First-principles data

## gaseous N,N'-dimethylacetamidine (HMe-amd), C atom (bonded to 2 N and C), isolated, in vacuum
RPBE ΔSCF on r²SCAN+rVV10 geometries results
C 1s core-electron binding energy (CEBE) relative to vacuum after calibration to a single measured line: 291.86 eV
carbon 1s core-electron binding energy shift (ΔCEBE) from C bonded to 4 H in gaseous CH₄: 1.02 eV

## bare α-Al2O3(0001), C atom (in C3H5O2; bonded to 3 H and C) of reacted EtCOOH (split into C3H5O2 (on Al) and H (on O)), coverage 0.73 per nm²
r²SCAN ΔSCF on r²SCAN+rVV10 geometries results
remark: other products may be lower
C 1s BE (vs. E_vac of the adsorbate-free surface, one-point calibration to experiment): 290.34 eV

## bare W(110), C atom (in C6H5S; bonded to H and 2 C, and to W of the surface; C-C 1.44 Å, C-surface W 2.53 Å; one of 2 alike) of reacted PhSH (split into C6H5S (on W) and H (on W)), coverage 0.88 per nm²
RPBE ΔSCF on r²SCAN+rVV10 geometries results
remark: its lab check passed, but had no case like this; other products may be lower
C 1s XPS peak position on a Fermi-referenced binding-energy scale calibrated with one measured line: 284.76 eV

## bare AlN(10-10), C atom (bonded to 2 H, C and S) of intact adsorbed EtSH, coverage 1.08 per nm²
HSE06 ΔSCF on r²SCAN+rVV10 geometries results
remark: its lab check passed, but had no case like this; at best metastable, as a reacted form is lower
C 1s BE (vs. E_vac of the adsorbate-free surface, one-point calibration to experiment): 291.09 eV

## O(2×2)/Ru(0001) surface with hcp-site O at 1/4 ML coverage, C atom (bonded to 3 H and Al; one of 2 alike) of intact adsorbed AlHMe2, adsorbed at a surface density of 0.99 × 10¹⁴ per cm²
RPBE ΔSCF on r²SCAN+rVV10 geometries results
remark: its lab check passed, but had no case like this; partly dissociated, with a bond stretched by over 18%; at best metastable, as a reacted form is lower
C 1s XPS peak position on a Fermi-referenced binding-energy scale calibrated with one measured line: 282.73 eV

## Si₀.₅Ge₀.₅(100)-(2×1):H with one H per dimer atom, C atom (in C2H2F3O2; bonded to H, 2 O and C) of reacted CF3COOH (turned into C2H2F3O2 (with H from the slab, on Si)), adsorbed at a surface density of 0.82 × 10¹⁴ per cm²
HSE06 ΔSCF on r²SCAN+rVV10 geometries results
remark: one random arrangement of the alloy; other products may be lower
C 1s BE (vs. E_vac of the adsorbate-free surface, one-point calibration to experiment): 293.32 eV

## clean Si(100)-p(2×2) surface with asymmetric dimers, C atom (in CH3; bonded to 3 H, and to Si of the surface) of reacted ZnMe2 (split into CH3Zn (on Si) and CH3 (on Si)), adsorbed at a surface density of 0.85 × 10¹⁴ per cm²
PBEsol ΔSCF on r²SCAN+rVV10 geometries results
remark: its lab check passed, but had no case like this; other products may be lower
C 1s BE (vs. E_vac of the adsorbate-free surface, one-point calibration to experiment): 289.15 eV

## trimethylsilylated α-cristobalite SiO₂(101) (2.4 OSiMe3/nm², 2.4 OH/nm²), C atom (in a molecule with no bond to the surface; bonded to 2 C and N) of intact adsorbed aniline, adsorbed at a surface density of 0.61 × 10¹⁴ per cm²
r²SCAN ΔSCF on r²SCAN+rVV10 geometries results
remark: its lab check passed, but had no case like this; one of several forms of this termination
C 1s BE (vs. E_vac of the adsorbate-free surface, one-point calibration to experiment): 290.38 eV

## hydroxylated monoclinic HfO₂(-111) surface (2.3 terminal OH/nm², 2.3 bridging OH/nm²), C atom (bonded to O and W, and to O of the surface) of intact adsorbed W(CO)6, adsorbed at a surface density of 0.76 × 10¹⁴ per cm²
HSE06 ΔSCF on r²SCAN+rVV10 geometries results
remark: its lab check passed, but had no case like this; a bond of the surface opens; less sure, as electrons probably drifted into a level that the hole pulls down
C 1s BE (vs. E_vac of the adsorbate-free surface, one-point calibration to experiment): 292.56 eV

## bare, unpassivated (110) RuAl, C atom (bonded to 3 H and N; one of 6 alike) of intact adsorbed SiH(NMe2)3, adsorbed at a surface density of 1.00 × 10¹⁴ per cm²
PBEsol ΔSCF on r²SCAN+rVV10 geometries results
remark: its lab check passed, but had no case like this; at best metastable, as a reacted form is lower; the hole is probably overscreened in this small cell
C 1s XPS peak position on a Fermi-referenced binding-energy scale calibrated with one measured line: 285.94 eV

## bare non-crystalline InGaZnO₄, C atom (bonded to 3 H and C) of intact adsorbed EtOH, adsorbed at a surface density of 0.86 × 10¹⁴ per cm²
r²SCAN ΔSCF on r²SCAN+rVV10 geometries results
remark: its lab check passed, but had no case like this; one small patch, and a learned potential made the glass
C 1s BE (vs. E_vac of the adsorbate-free surface, one-point calibration to experiment): 290.84 eV

## Mo(110) (clean surface), C atom (bonded to 3 H and O) of intact adsorbed MeOH, adsorbed at a surface density of 0.89 × 10¹⁴ per cm²
r²SCAN ΔSCF on r²SCAN+rVV10 geometries results
remark: at best metastable, as a reacted form is lower
C 1s XPS peak position on a Fermi-referenced binding-energy scale calibrated with one measured line: 286.64 eV

## bare, unpassivated (110) NiAl, C atom (bonded to 3 H and Zn; one of 2 alike) of intact adsorbed ZnMe2, adsorbed at a surface density of 1.08 × 10¹⁴ per cm²
r²SCAN ΔSCF on r²SCAN+rVV10 geometries results
remark: its lab check passed, but had no case like this; at best metastable, as a reacted form is lower
C 1s XPS peak position on a Fermi-referenced binding-energy scale calibrated with one measured line: 282.76 eV

## bare CoSi2(111), ending in a Si-Co-Si trilayer, C atom (bonded to 3 H and N; one of 6 alike) of intact adsorbed SiH(NMe2)3, coverage 0.91 per nm²
PBEsol ΔSCF on r²SCAN+rVV10 geometries results
remark: its lab check passed, but had no case like this; at best metastable, as a reacted form is lower; the hole is probably overscreened in this small cell
C 1s XPS peak position on a Fermi-referenced binding-energy scale calibrated with one measured line: 286.05 eV

## gaseous (hexafluoroacetylacetonato)(vinyltrimethylsilane)copper (Cu(hfac)(vtms)), C atom (bonded to 2 H, C and Cu), isolated molecule
HSE06 ΔSCF on r²SCAN+rVV10 geometries results
remark: its lab check passed, but lacked some of these elements
C 1s core-electron binding energy (CEBE) relative to vacuum after calibration to a single measured line: 290.79 eV
carbon 1s core-electron binding energy shift (ΔCEBE) from C bonded to 4 H in gaseous CH₄: -0.05 eV

## bare MgO(100), C atom (bonded to O and W; one of 5 alike) of intact adsorbed W(CO)6, coverage 0.71 per nm²
r²SCAN ΔSCF on r²SCAN+rVV10 geometries results
remark: its lab check passed, but had no case like this
C 1s BE (vs. E_vac of the adsorbate-free surface, one-point calibration to experiment): 291.04 eV